[PET-MAD-S 1.6 (machine-learned potential)] BaRh2GaAs [I4mm], Sn substituting for Ga, 1 in 5: substitution energy = 0.40 eV
[r²SCAN] chalcopyrite SnZnAs2 [I-42d, tetragonal], sulfur substitutional on arsenic (S(As)), substituted fraction x = 1/16: substitution energy = 0.13 eV
[HSE] Ir2Si [Pnma, orthorhombic], gallium substitutional on silicon (Ga(Si)), substituted fraction x = 1/8: substitution energy = 0.85 eV
[rev-vdW-DF2] Nb3Te2 [I4/mmm, tetragonal], iodine substitutional on tellurium (I(Te)), substituted fraction x = 1/10: substitution energy = 0.45 eV
[GGA-PBEsol] Ba3ZrTi2O9 [Amm2], S substituting for O (next to 1 Ti), 1 in 18: substitution energy = 3.43 eV
[HSE] Zn2STe [R3m], Sb substituting for S (site 1 of 2), 1 in 8 (remark: doubtful: it includes the strain energy of another functional's geometry): substitution energy = 2.61 eV
[HSE] SnCuHf [P31m, trigonal], gold substitutional on copper (Au(Cu)), substituted fraction x = 1/9: substitution energy = 0.02 eV
[revTPSS] cubic perovskite ZrBaO3, cerium substitutional on zirconium (Ce(Zr)), substituted fraction x = 1/7 (remark: doubtful: it includes the strain energy of another functional's geometry): substitution energy = 1.27 eV
[GGA-PBEsol] Y2ZnMnO6 [C2/m], Sb substituting for Mn, 1 in 4 (remark: doubtful: two programs disagree under PBEsol): substitution energy = 2.40 eV
[HSE] 8H-ZnS, rhenium substitutional on zinc (Re(Zn)) (site 2 of 4), substituted fraction x = 1/24 (remark: doubtful: it includes the strain energy of another functional's geometry): substitution energy = 4.77 eV
[r2SCAN-L] PdCa2 [P31m, trigonal], silver substitutional on palladium (Ag(Pd)) (site 2 of 2), substituted fraction x = 1/9 (remark: doubtful: it includes the strain energy of another functional's geometry): substitution energy = 0.86 eV
[r2SCAN+SOC] Ga4IrCa [Pmma, orthorhombic], germanium substitutional on gallium (Ge(Ga)) (next to 2 Ca, 8 Ga and 2 Ir), substituted fraction x = 1/16 (remark: doubtful: it includes the strain energy of another functional's geometry): substitution energy = 0.30 eV
[r²SCAN] Rh2RuZr3 [P-3m1, trigonal], titanium substitutional on zirconium (Ti(Zr)) (next to 5 Rh and 3 Ru), substituted fraction x = 1/18: substitution energy = 0.19 eV
[TM] CoFeCaC2 [I-4m2, tetragonal], zirconium substitutional on calcium (Zr(Ca)), substituted fraction x = 1/5 (remark: doubtful: it includes the strain energy of another functional's geometry): substitution energy = 0.24 eV
[HSE] TaZr5Sb2 [C2/c, monoclinic], phosphorus substitutional on antimony (P(Sb)), substituted fraction x = 1/8: substitution energy = -0.28 eV
[PET-OMAD-S+D3(BJ) (machine-learned potential)] Sb4SeTe5 [Cm], I substituting for Te (site 3 of 5), 1 in 15: substitution energy = -0.45 eV
[GGA-PBEsol] Mo4WGe10 [Fmmm, orthorhombic], bismuth substitutional on germanium (Bi(Ge)) (next to 5 Ge, 2 Mo and 3 W), substituted fraction x = 1/30: substitution energy = 2.42 eV
[HSE] Pb6SSe2Te3 [P3m1], Sb substituting for Pb (site 1 of 6), 1 in 18 (remark: doubtful: it includes the strain energy of another functional's geometry): substitution energy = 1.58 eV
[HSE] MoNb2Zr3N6 [P-6m2, hexagonal], vanadium substitutional on niobium, substituted fraction x = 1/8: substitution energy = 0.84 eV
[GGA-PBEsol] Cu2ScYO4 [P-3m1, trigonal], zinc substitutional on copper (Zn(Cu)), substituted fraction x = 1/8: substitution energy = 0.83 eV
[r²SCAN] GeSi5C2 [P3m1], S substituting for C (next to 4 Si), 1 in 8 (remark: doubtful: the cell, or its vacuum, may be too small for this result): substitution energy = -0.75 eV
[r²SCAN] In2AuTi [P4/mmm, tetragonal], aluminum substitutional on indium (Al(In)), substituted fraction x = 1/16: substitution energy = -0.30 eV
[MACE-MPA-0 (machine-learned potential)] Sc3GeN2 [P6_3/mmc, hexagonal], oxygen substitutional on nitrogen (O(N)), substituted fraction x = 1/12: substitution energy = -2.21 eV
[HSE] Mg2Ir5CuB2 [P4/mbm], Pt substituting for Ir (4-fold site), 1 in 20: substitution energy = -0.14 eV